the gas-phase reaction Si(NMe2)3(OMe) → Si(NMe2)3 + OMe by a collision-limit estimate on PBE0-D3(BJ) (remark: not checked against measurements) => log10 of an upper bound on the high-pressure rate constant in s⁻¹ (200 °C) -32.4, log10 of an upper bound on the high-pressure rate constant in s⁻¹ (300 °C) -23.3, log10 of an upper bound on the high-pressure rate constant in s⁻¹ (400 °C) -16.9
Ru(0001), with a full layer of H in fcc hollows, C atom (in C6H19N2Si, which has no bond to the surface; bonded to 3 H and N; C-N 1.46 Å) of reacted SiMe2(NMe2)2 (turned into C6H19N2Si (with H from the slab, with no bond to the surface)), coverage 0.99 per nm² by PBEsol ΔSCF on r2SCAN+rVV10 geometries (remark: not checked against measurements; other products may be lower; the hole is probably overscreened in this small cell; a charge-transfer final state, so the main line may lie higher) => core-level C 1s binding-energy shift (relative to C bonded to 3 H and N in gaseous SiMe2(NMe2)2, after adding the adsorbate-free surface's work function) 0.49 eV
a-In–Ga–Zn–O with cation ratio In:Ga:Zn = 2:1:2, O atom (of a hydroxyl; neighbours Zn at 2.08 Å (which has 5 O), In at 2.29 Å (4 O); H at 0.967 Å; 0.97 Å from the defect) at interstitial H (charge -1; as a hydroxyl; nearest metals Zn at 2.5 Å, In at 2.7 Å, Ga at 2.7 Å, Ga at 2.9 Å and Ga at 3.0 Å) by LAK on r2SCAN geometries (remark: such values missed their lab check; a learned potential made the glass; it may ionize in a larger cell; metals trap two of the electrons, and in HSE06 such forms are almost never as stable as charge +1; includes a lasting rearrangement of the glass) => quadrupole coupling C_Q of ¹⁷O -7.31 MHz, field-gradient asymmetry η 0.26
Al2O3 glass, reaction Al-O + NH3 → Al-NH2 + H-O of one molecule with one Al-O bond, for one 1.88 Å Al–O bond chosen for its low-energy transition state, attacked Al coordinated by 5 O, leaving O by 3 Al, Al–O–Al angles 94° and 131° to that bond by r2SCAN+rVV10 (remark: a learned potential made the glass; other bonds change too; the attacked bond doesn't fully break) => zero-point correction to the transition-state energy (relative to the free gas and the empty glass) 0.02 eV, zero-point correction to the reaction energy (from the free gas and the empty glass) 0.12 eV
Ni3Sn-type La3Al (P63/mmc), r2SCAN structure by LAK + Boltzmann transport with a constant mean free path (remark: the same calculation in r2SCAN missed its lab check; a component's sign depends on the scattering that is assumed) => ordinary weak-field Hall coefficient at 295 K (negative if electron-like) (field along a) -0.294 ×10⁻¹⁰ m³/C, ordinary weak-field Hall coefficient at 295 K (negative if electron-like) (field along c) -2.06 ×10⁻¹⁰ m³/C, ordinary weak-field Hall coefficient at 295 K (negative if electron-like) (averaged over directions) -0.881 ×10⁻¹⁰ m³/C
the reaction AlH2(N(CH3)2)* → AlH2* + N(CH3)2* on Al-terminated γ-TiAl(110) by r2SCAN+rVV10//rev-vdW-DF2 (remark: this method puts whole depositions too far uphill; the slab's lower magnetic state isn't used) => reaction energy (each species adsorbed separately) 0.39 eV
CH3CH2NHCH3* → CH3CHNHCH3* + H* on Ni/Si-terminated NiSi(111) by RPBE//rev-vdW-DF2 (remark: a much lower path may exist; no saddle was found on the path) => energy of the proposed path's top above the adsorbed reactant 1.15 eV, energy of the proposed path's top relative to the gas-phase reactant 0.49 eV
CCCHCHCHCO on Cu(111) by optB88-vdW//rev-vdW-DF2 (remark: the same calculation in rev-vdW-DF2 missed its lab check) => formation energy (against CH4(g), H2O(g) and H2(g)) 9.62 eV
reaction Mo((CH3)3CN)2(N(CH3)2)2(g) + NH3(g) → Mo(s) + 5 CH3NCH2(g) + 2 CH4(g) by rev-vdW-DF2 (remark: this method missed its lab check, putting depositions too far uphill) => electronic reaction energy 5.01 eV, reaction free energy with each gas at 1 bar (200 °C) 0.74 eV, reaction free energy with each gas at 1 bar (300 °C) -0.04 eV, reaction free energy with each gas at 1 bar (400 °C) -0.82 eV
gallium arsenide, barium substitutional on gallium, dopant-favourable growth limit, (Δμ_Ba, Δμ_Ga) = (-2.46, -0.66) eV with respect to the elements by r2SCAN with HSE06 band edges (remark: not converged with the cell's size; not checked against measurements) => formation energy with Fermi level at valence band top (charge +1) 3.25 eV, formation energy with Fermi level at valence band top (charge 0) 3.49 eV, formation energy with Fermi level at valence band top (charge -1) 4.13 eV, formation energy with Fermi level in mid gap 3.45 eV
tetragonal (P42/nmc) HfO2 with Si on 6.25% of the cation sites, with the dopants filling adjacent cation planes in turn, normal to the polar phase's c axis, stress-free, Hf30Si2O64 cell by r2SCAN (remark: not checked against measurements; the tetragonal cell is distorted, and is tetragonal only on average) => calculated band gap (counting any defect levels) 4.96 eV
gaseous ZnMe(dmp), name: (3-dimethylaminopropyl)(methyl)zinc by binary-encounter-Bethe (BEB) theory on Hartree-Fock orbitals with an ωB97M-V threshold (remark: not checked against measurements) => peak total electron-impact ionization cross section 21.0 Å², electron energy at the peak of the ionization cross section 78 eV
V_O with 2 N substituting for 2 adjacent O, near the amorphous HfO2/amorphous InGa3Zn2O8 interface, distance from interface 1 into the amorphous HfO2: 0.2 Å by HSE06 (remark: one site in one model; the glass itself may hold the carrier; includes a wider rearrangement of the stack; the defect moves or rebonds away from this site; this method missed its lab check) => transition level above valence band of amorphous InGa3Zn2O8 (+3/+2) 2.63 eV
gas-phase reaction InMe(NH2)2 → In(NH2)2 + Me by PBE0-D3(BJ) (remark: not checked against measurements) => bond dissociation enthalpy at 298 K 257.4 kJ/mol, reaction entropy at 298 K and 1 bar 145 J/(mol K)
CO⁺ + Ru(CO)3(NH3) + 2e⁻ fragmentation channel of gas-phase Ru(CO)4(NH3) under electron impact by ωB97M-V//ωB97X-D3(BJ) (remark: not checked against measurements) => thermochemical threshold energy at 0 K 15.33 eV
the reaction SiI3CH3* → CH3* + SiI3* on Si-terminated C49-TiSi2(021) (axes a < c < b) by harmonic transition-state theory on RPBE//rev-vdW-DF2 (remark: the surface itself rearranges; an adsorbate has partly split; a lower path, on which other bonds change too, may exist; only an estimate, as no saddle converged) => log10 of the backward rate constant in s⁻¹ (300 °C, per site at unit coverages) 1.4